First-principles data

Q: What does HSE06 hybrid DFT give for a (101)-oriented surface of SrGaAlSe₄ [P4/nbm, No. 125] (12.0 Å thick)?
A: The computed E$_{gap}$ is 2.86 eV.

Q: What does DFT (PBEsol) give for ZrTiSn (100) [No. 129] (film 9.9 angstroms in thickness)?
A: The computed E$_{gap}$ is 0.00 eV.

Q: What does HSE06 hybrid DFT give for ScInCrWO8 [P3m1]?
A: The computed E$_{gap}$ is 3.24 eV.

Task: estimate the DFT (PBEsol) result for the (010) surface of TiNi5 [Cmmm] (10.5 Å film).
Answer: computed E$_{gap}$ 0.00 eV

Q: What does HSE06 hybrid DFT give for Ti$_4$GeC$_2$Bi (11-20) [No. 187] (film 4.7 angstroms in thickness)?
A: The computed E$_{gap}$ is 0.00 eV.

Task: estimate the HISS result for CrRh$_2$Te$_4$ (001) [No. 12] (film 17.8 angstroms in thickness).
Answer: computed E$_{gap}$ 0.00 eV

When bulk Rh2S3 (orthorhombic, Pbcn) is measured, the band gap is 0.8 eV (thermal gap).
Task: estimate the HISS result for a (010)-oriented surface of bowieite (rhodium(III) sulfide) (film 8.9 angstroms in thickness).
Answer: computed E$_{gap}$ 0.94 eV

Q: What does GW (G₀W₀@PBEsol) give for a two-dimensional structure of CoSI [No. 12] (1 ML)?
A: The computed E$_{gap}$ is 1.35 eV.

Q: What does HISS give for YNbN$_2$O [No. 26]?
A: The computed E$_{gap}$ is 3.85 eV.

Q: What does HSE06+D3(BJ) give for Nb$_2$VS$_6$ [No. 162]?
A: The computed E$_{gap}$ is 0.00 eV.

Task: estimate the HSE06 hybrid DFT result for KRuTeO6 [P312] (remark: not the ground state).
Answer: computed E$_{gap}$ 1.75 eV

Q: What does vdW-DF3-opt2 give for In$_5$N$_2$P$_2$Sb [No. 119]?
A: The computed E$_{gap}$ is 0.00 eV.

Task: estimate the HISS+SOC result for SrMg2O3 [Immm].
Answer: computed E$_{gap}$ 5.97 eV

Q: What does HSE06 hybrid DFT give for Fe$_2$Ir (001) [No. 12] (film 11.7 angstroms in thickness)?
A: The computed E$_{gap}$ is 0.00 eV.

Task: estimate the DFT (PBEsol) result for IrAu$_2$Zn$_5$ (100) [No. 139] (film 4.0 angstroms in thickness).
Answer: computed E$_{gap}$ 0.00 eV

Measurements on BiSeI (Pnma) find an optical gap of 1.3 eV (light polarised E parallel to c).
Q: What does HSE12 give for bismuth selenoiodide (BiSeI) [No. 11]?
A: The computed E$_{gap}$ is 2.13 eV.

Q: What does HSE12+SOC give for Y$_2$PtSi (010) [No. 38] (film 4.0 angstroms in thickness)?
A: The computed E$_{gap}$ is 0.46 eV.

Q: What does HISS give for Hf$_2$TiTe$_6$ [No. 148]?
A: The computed E$_{gap}$ is 0.00 eV.

Q: What does r2SCAN meta-GGA give for the (100) surface of PtB [I4/mmm] (5.7 Å film)?
A: The computed E$_{gap}$ is 0.00 eV.

Task: estimate the HSE06 hybrid DFT result for the (100) surface of BeHg2Te3 [Cmc21] (19.6 Å film).
Answer: computed E$_{gap}$ 1.60 eV

Task: estimate the HLE17 result for NaF$_3$ (11-20) [No. 166] (film 7.4 angstroms in thickness).
Answer: computed E$_{gap}$ 2.62 eV

Q: What does SOGGA give for NaCuF3 [Pnma]?
A: The computed E$_{gap}$ is 0.00 eV.

Q: What does DFT-LDA give for the (110) surface of Fe2NiP [I-4] (12.5 Å film)?
A: The computed E$_{gap}$ is 0.00 eV.

Task: estimate the HSE06 hybrid DFT result for Ir$_2$Ni$_8$Zn (001) [No. 12] (film 10.9 angstroms in thickness).
Answer: computed E$_{gap}$ 0.00 eV